crystal & space group & system & theory & result \\
\hline
Cu1 Ta1 & R$\bar{3}$m & (11$\bar{2}$0) face, thickness t = 7.0 Å & WC & density of states within about 0.2 eV of the Fermi level 0.802 states/eV per atom \\
Sb2 Sr1 Zn2 & P$\bar{3}$m1 & selenium on the antimony site ($\mathrm{Se_{Sb}}$), 1/12 substitution & PBEsol & density of states within about 0.4 eV of the Fermi level 0.130 states/eV per atom \\